First-principles data

monoclinic HfO2 (P21/c), W–H complex (W_Hf–H_i), charge +1, spin 1, about C1 symmetry, nucleus: H with 1 O at 0.98 Å and 1 Hf at 2.35 Å, part of the defect, 2.57 Å from the atom with the most spin by HSE06 → eigenvalue of A(¹H) closest to zero 4.95 MHz, middle principal ¹H HFC value by magnitude 5.20 MHz, ¹H principal hyperfine coupling constant (largest in magnitude) 17.1 MHz